Calculated properties

[r2SCAN+rVV10] Cl5 K3 Pd1 (#127): electron density-of-states effective mass = 8.8 m_0, CB effective density of states at 300 K = 6.6e+20 per cm³, energy of the next conduction band above the lowest one = 0.00 eV, hole effective mass = 3.3 m_0, density of states effective mass of holes = 3.7 m_0, 300 K effective density of valence-band states NV = 1.8e+20 per cm³
[r2SCAN] F8 K2 La1 Tl1 (#10): mean atoms-in-molecules (AIM) basin volume for K = 18.2 Å³, mean atoms-in-molecules (AIM) basin volume for Tl = 14.8 Å³, mean atoms-in-molecules (AIM) basin volume for La = 18.1 Å³, mean atoms-in-molecules (AIM) basin volume for F = 14.8 Å³